Simulation summary

an isolated neutral K–Tc atom pair (lowest electronic state found, classical scattering by the repulsive part of the potential, by centre-of-mass energy) was studied in scalar-relativistic MP2 (remark: not checked against measurements; less sure, as one determinant describes the pair poorly), where its momentum-transfer cross section (at 100 eV) equals 3.94 Å², its momentum-transfer cross section (at 300 eV) equals 2.42 Å², its momentum-transfer cross section (at 1000 eV) equals 1.29 Å² and its momentum-transfer cross section (at 3000 eV) equals 0.630 Å².
an isolated neutral Ar–Ru atom pair (lowest electronic state found, classical scattering by the repulsive part of the potential, by centre-of-mass energy) was studied in scalar-relativistic ωB97M-V (remark: not checked against measurements), where its momentum-transfer cross section (at 100 eV) equals 3.89 Å², its momentum-transfer cross section (at 300 eV) equals 2.39 Å², its momentum-transfer cross section (at 1000 eV) equals 1.27 Å² and its momentum-transfer cross section (at 3000 eV) equals 0.620 Å².
an isolated neutral Ca–Te atom pair (lowest electronic state found, classical scattering by the repulsive part of the potential, by centre-of-mass energy) was studied in scalar-relativistic LDA (remark: not checked against measurements), where its momentum-transfer cross section (at 100 eV) equals 4.85 Å², its momentum-transfer cross section (at 300 eV) equals 2.88 Å², its momentum-transfer cross section (at 1000 eV) equals 1.45 Å² and its momentum-transfer cross section (at 3000 eV) equals 0.719 Å².
Within scalar-relativistic r2SCAN, an isolated neutral As–Lu atom pair (lowest electronic state found, classical scattering by the repulsive part of the potential, by centre-of-mass energy) (remark: not checked against measurements) is found to have a momentum-transfer cross section (at 100 eV) of 4.63 Å², a momentum-transfer cross section (at 300 eV) of 2.96 Å², a momentum-transfer cross section (at 1000 eV) of 1.67 Å² and a momentum-transfer cross section (at 3000 eV) of 0.936 Å².
Within scalar-relativistic MP2, an isolated pair of neutral Li and Pd atoms (lowest electronic state found, classical scattering by the repulsive part of the potential, by centre-of-mass energy) (remark: not checked against measurements) is found to have a momentum-transfer cross section (at 100 eV) of 1.91 Å², a momentum-transfer cross section (at 300 eV) of 1.02 Å², a momentum-transfer cross section (at 1000 eV) of 0.449 Å² and a momentum-transfer cross section (at 3000 eV) of 0.179 Å².
an isolated neutral Si–Bi atom pair (lowest electronic state found, classical scattering by the repulsive part of the potential, by centre-of-mass energy) was studied in scalar-relativistic LDA (remark: not checked against measurements), where its momentum-transfer cross section (at 100 eV) equals 4.30 Å², its momentum-transfer cross section (at 300 eV) equals 2.64 Å², its momentum-transfer cross section (at 1000 eV) equals 1.41 Å² and its momentum-transfer cross section (at 3000 eV) equals 0.704 Å².
an isolated neutral Rb–Ir atom pair (lowest electronic state found, classical scattering by the repulsive part of the potential, by centre-of-mass energy) was studied in scalar-relativistic PBE0 (remark: not checked against measurements), where its momentum-transfer cross section (at 100 eV) equals 4.92 Å², its momentum-transfer cross section (at 300 eV) equals 3.26 Å², its momentum-transfer cross section (at 1000 eV) equals 1.88 Å² and its momentum-transfer cross section (at 3000 eV) equals 1.04 Å².
Within scalar-relativistic ωB97M-V, an isolated neutral C–Ca atom pair (lowest electronic state found, classical scattering by the repulsive part of the potential, by centre-of-mass energy) (remark: not checked against measurements) is found to have a momentum-transfer cross section (at 100 eV) of 1.97 Å², a momentum-transfer cross section (at 300 eV) of 1.11 Å², a momentum-transfer cross section (at 1000 eV) of 0.462 Å² and a momentum-transfer cross section (at 3000 eV) of 0.180 Å².
an isolated neutral Mo–Ta atom pair (lowest electronic state found, classical scattering by the repulsive part of the potential, by centre-of-mass energy) was studied in scalar-relativistic r2SCAN (remark: not checked against measurements), where its momentum-transfer cross section (at 100 eV) equals 4.61 Å², its momentum-transfer cross section (at 300 eV) equals 3.16 Å², its momentum-transfer cross section (at 1000 eV) equals 1.88 Å² and its momentum-transfer cross section (at 3000 eV) equals 1.06 Å².
Within scalar-relativistic LDA, an isolated neutral Ar–Au atom pair (lowest electronic state found, classical scattering by the repulsive part of the potential, by centre-of-mass energy) (remark: not checked against measurements) is found to have a momentum-transfer cross section (at 100 eV) of 4.30 Å², a momentum-transfer cross section (at 300 eV) of 2.69 Å², a momentum-transfer cross section (at 1000 eV) of 1.49 Å² and a momentum-transfer cross section (at 3000 eV) of 0.769 Å².
an isolated neutral F–Te atom pair (lowest electronic state found, classical scattering by the repulsive part of the potential, by centre-of-mass energy) was studied in scalar-relativistic CCSD(T) (remark: not checked against measurements), where its momentum-transfer cross section (at 100 eV) equals 3.25 Å², its momentum-transfer cross section (at 300 eV) equals 1.99 Å², its momentum-transfer cross section (at 1000 eV) equals 0.969 Å² and its momentum-transfer cross section (at 3000 eV) equals 0.451 Å².
an isolated neutral Zr–Sn atom pair (lowest electronic state found, classical scattering by the repulsive part of the potential, by centre-of-mass energy) was studied in scalar-relativistic r2SCAN (remark: not checked against measurements), where its momentum-transfer cross section (at 100 eV) equals 5.37 Å², its momentum-transfer cross section (at 300 eV) equals 3.33 Å², its momentum-transfer cross section (at 1000 eV) equals 1.86 Å² and its momentum-transfer cross section (at 3000 eV) equals 0.994 Å².
Within scalar-relativistic Hartree-Fock, an isolated neutral Cl–Br atom pair (lowest electronic state found, classical scattering by the repulsive part of the potential, by centre-of-mass energy) (remark: not checked against measurements) is found to have a momentum-transfer cross section (at 100 eV) of 3.95 Å², a momentum-transfer cross section (at 300 eV) of 2.33 Å², a momentum-transfer cross section (at 1000 eV) of 1.11 Å² and a momentum-transfer cross section (at 3000 eV) of 0.534 Å².
Within scalar-relativistic MP2, an isolated neutral Pd–In atom pair (lowest electronic state found, classical scattering by the repulsive part of the potential, by centre-of-mass energy) (remark: not checked against measurements) is found to have a momentum-transfer cross section (at 100 eV) of 5.31 Å² and a momentum-transfer cross section (at 300 eV) of 3.44 Å².
an isolated pair of neutral Sr and Ag atoms (lowest electronic state found, classical scattering by the repulsive part of the potential, by centre-of-mass energy) was studied in scalar-relativistic ωB97M-V (remark: not checked against measurements), where its momentum-transfer cross section (at 100 eV) equals 4.83 Å², its momentum-transfer cross section (at 300 eV) equals 3.09 Å², its momentum-transfer cross section (at 1000 eV) equals 1.77 Å² and its momentum-transfer cross section (at 3000 eV) equals 0.927 Å².
an isolated neutral Be–Lu atom pair (lowest electronic state found, classical scattering by the repulsive part of the potential, by centre-of-mass energy) was studied in scalar-relativistic CCSD(T) (remark: not checked against measurements; less sure, as one determinant describes the pair poorly), where its momentum-transfer cross section (at 100 eV) equals 2.39 Å², its momentum-transfer cross section (at 300 eV) equals 1.30 Å², its momentum-transfer cross section (at 1000 eV) equals 0.603 Å² and its momentum-transfer cross section (at 3000 eV) equals 0.266 Å².
Within scalar-relativistic LDA, an isolated pair of neutral B and Te atoms (lowest electronic state found, classical scattering by the repulsive part of the potential, by centre-of-mass energy) (remark: not checked against measurements) is found to have a momentum-transfer cross section (at 100 eV) of 2.75 Å², a momentum-transfer cross section (at 300 eV) of 1.52 Å², a momentum-transfer cross section (at 1000 eV) of 0.705 Å² and a momentum-transfer cross section (at 3000 eV) of 0.297 Å².
Within scalar-relativistic ωB97M-V, an isolated pair of neutral In and Re atoms (lowest electronic state found, classical scattering by the repulsive part of the potential, by centre-of-mass energy) (remark: not checked against measurements) is found to have a momentum-transfer cross section (at 100 eV) of 5.55 Å², a momentum-transfer cross section (at 300 eV) of 3.57 Å², a momentum-transfer cross section (at 1000 eV) of 2.06 Å² and a momentum-transfer cross section (at 3000 eV) of 1.17 Å².
an isolated pair of neutral Na and Ir atoms (lowest electronic state found, classical scattering by the repulsive part of the potential, by centre-of-mass energy) was studied in scalar-relativistic ωB97M-V (remark: not checked against measurements), where its momentum-transfer cross section (at 100 eV) equals 3.60 Å², its momentum-transfer cross section (at 300 eV) equals 2.20 Å², its momentum-transfer cross section (at 1000 eV) equals 1.13 Å² and its momentum-transfer cross section (at 3000 eV) equals 0.567 Å².
Within scalar-relativistic LDA, an isolated neutral K–In atom pair (lowest electronic state found, classical scattering by the repulsive part of the potential, by centre-of-mass energy) (remark: not checked against measurements) is found to have a momentum-transfer cross section (at 100 eV) of 4.45 Å², a momentum-transfer cross section (at 300 eV) of 2.61 Å², a momentum-transfer cross section (at 1000 eV) of 1.38 Å² and a momentum-transfer cross section (at 3000 eV) of 0.681 Å².
an isolated neutral Li–Cu atom pair (lowest electronic state found, classical scattering by the repulsive part of the potential, by centre-of-mass energy) was studied in scalar-relativistic ωB97M-V (remark: not checked against measurements), where its momentum-transfer cross section (at 100 eV) equals 1.48 Å², its momentum-transfer cross section (at 300 eV) equals 0.756 Å², its momentum-transfer cross section (at 1000 eV) equals 0.307 Å² and its momentum-transfer cross section (at 3000 eV) equals 0.119 Å².
an isolated neutral F–Sc atom pair (lowest electronic state found, classical scattering by the repulsive part of the potential, by centre-of-mass energy) was studied in scalar-relativistic LDA (remark: not checked against measurements), where its momentum-transfer cross section (at 100 eV) equals 2.14 Å², its momentum-transfer cross section (at 300 eV) equals 1.26 Å², its momentum-transfer cross section (at 1000 eV) equals 0.608 Å² and its momentum-transfer cross section (at 3000 eV) equals 0.248 Å².
Within scalar-relativistic LDA, an isolated pair of neutral S and Lu atoms (lowest electronic state found, classical scattering by the repulsive part of the potential, by centre-of-mass energy) (remark: not checked against measurements) is found to have a momentum-transfer cross section (at 100 eV) of 3.93 Å², a momentum-transfer cross section (at 300 eV) of 2.45 Å², a momentum-transfer cross section (at 1000 eV) of 1.29 Å² and a momentum-transfer cross section (at 3000 eV) of 0.666 Å².
an isolated neutral Cl–Cd atom pair (lowest electronic state found, classical scattering by the repulsive part of the potential, by centre-of-mass energy) was studied in scalar-relativistic PBE0 (remark: not checked against measurements), where its momentum-transfer cross section (at 100 eV) equals 4.02 Å², its momentum-transfer cross section (at 300 eV) equals 2.44 Å² and its momentum-transfer cross section (at 1000 eV) equals 1.31 Å².
Within scalar-relativistic r2SCAN, an isolated neutral Cl–Au atom pair (lowest electronic state found, classical scattering by the repulsive part of the potential, by centre-of-mass energy) (remark: not checked against measurements) is found to have a momentum-transfer cross section (at 100 eV) of 4.15 Å², a momentum-transfer cross section (at 300 eV) of 2.64 Å², a momentum-transfer cross section (at 1000 eV) of 1.46 Å² and a momentum-transfer cross section (at 3000 eV) of 0.748 Å².
an isolated neutral Ne–Cl atom pair (lowest electronic state found, classical scattering by the repulsive part of the potential, by centre-of-mass energy) was studied in scalar-relativistic Hartree-Fock (remark: not checked against measurements), where its momentum-transfer cross section (at 100 eV) equals 2.32 Å², its momentum-transfer cross section (at 300 eV) equals 1.31 Å², its momentum-transfer cross section (at 1000 eV) equals 0.603 Å² and its momentum-transfer cross section (at 3000 eV) equals 0.239 Å².
an isolated neutral Rb–Cd atom pair (lowest electronic state found, classical scattering by the repulsive part of the potential, by centre-of-mass energy) was studied in scalar-relativistic CCSD(T) (remark: not checked against measurements), where its momentum-transfer cross section (at 100 eV) equals 5.03 Å², its momentum-transfer cross section (at 300 eV) equals 3.14 Å², its momentum-transfer cross section (at 1000 eV) equals 1.77 Å² and its momentum-transfer cross section (at 3000 eV) equals 0.925 Å².
an isolated pair of neutral Ni and Ba atoms (lowest electronic state found, classical scattering by the repulsive part of the potential, by centre-of-mass energy) was studied in scalar-relativistic MP2 (remark: not checked against measurements; far from CCSD(T), as second order isn't enough), where its momentum-transfer cross section (at 100 eV) equals 4.18 Å², its momentum-transfer cross section (at 300 eV) equals 2.75 Å², its momentum-transfer cross section (at 1000 eV) equals 1.57 Å² and its momentum-transfer cross section (at 3000 eV) equals 0.832 Å².
Within scalar-relativistic ωB97M-V, an isolated neutral Sb–Te atom pair (lowest electronic state found, classical scattering by the repulsive part of the potential, by centre-of-mass energy) (remark: not checked against measurements) is found to have a momentum-transfer cross section (at 100 eV) of 5.81 Å², a momentum-transfer cross section (at 300 eV) of 3.74 Å², a momentum-transfer cross section (at 1000 eV) of 2.13 Å² and a momentum-transfer cross section (at 3000 eV) of 1.13 Å².
an isolated neutral P–S atom pair (lowest electronic state found, classical scattering by the repulsive part of the potential, by centre-of-mass energy) was studied in scalar-relativistic r2SCAN (remark: not checked against measurements), where its momentum-transfer cross section (at 100 eV) equals 3.12 Å², its momentum-transfer cross section (at 300 eV) equals 1.68 Å², its momentum-transfer cross section (at 1000 eV) equals 0.749 Å² and its momentum-transfer cross section (at 3000 eV) equals 0.312 Å².
an isolated pair of neutral P and Mn atoms (lowest electronic state found, classical scattering by the repulsive part of the potential, by centre-of-mass energy) was studied in scalar-relativistic MP2 (remark: not checked against measurements), where its momentum-transfer cross section (at 100 eV) equals 2.91 Å², its momentum-transfer cross section (at 300 eV) equals 1.79 Å², its momentum-transfer cross section (at 1000 eV) equals 0.870 Å² and its momentum-transfer cross section (at 3000 eV) equals 0.395 Å².
an isolated neutral Se–Cs atom pair (lowest electronic state found, classical scattering by the repulsive part of the potential, by centre-of-mass energy) was studied in scalar-relativistic PBE0 (remark: not checked against measurements), where its momentum-transfer cross section (at 100 eV) equals 5.45 Å², its momentum-transfer cross section (at 300 eV) equals 3.32 Å², its momentum-transfer cross section (at 1000 eV) equals 1.80 Å² and its momentum-transfer cross section (at 3000 eV) equals 0.937 Å².